Simulation summary

- pyridine adsorbed on amorphous SiO2 with 4.1 F per nm², coverage 0.69 per nm², intact: ωB97M-V//r2SCAN+rVV10 (remark: not checked against measurements; one small patch, and a learned potential made the glass; the surface is metastable, as it has a lower form) binding energy to the surface (negative if bound) -0.68 eV